First-principles data

At the G0W0 from r2SCAN level, BiGaSe2 (R-3m) shows a lifetime of electrons at 2 eV by G0W0 of 11.7 fs, an inelastic mean free path of electrons at 2 eV by G0W0 of 7.8 nm, an inelastic mean free path of electrons at 5 eV by G0W0 of 2.8 nm, a lifetime of holes at 2 eV by G0W0 of 10.8 fs and an inelastic mean free path of holes at 2 eV by G0W0 of 7.7 nm. According to r2SCAN, Nd2PdPtO5 (P42/m) has a lattice thermal conductivity in its best direction at 300 K by the Boltzmann equation in r2SCAN of 8.26 W/(m K). At the r2SCAN level, the (20-1) surface of Na2BaMo2O8 (C2/c) shows a surface energy of 0.3 J/m2. At the r2SCAN level, ZnBe3Se4 (P-43m) shows an electronic permittivity by r2SCAN of 5.78. According to r2SCAN, the (11-1) surface plane of Zn2HfTiN4 (Pc) has a surface energy of 1.9 J/m2. At the PBEsol level, Ni3Ga2Ge (P-6m2) shows a bulk modulus of 153 GPa. According to r2SCAN+rVV10, MgSb(BF4)2F3 (R3) has a net moment of 0.0 μB/atom. According to r2SCAN, the (0001) surface plane of LiGaN (P-3m1) has a surface energy of 0.4 J/m2.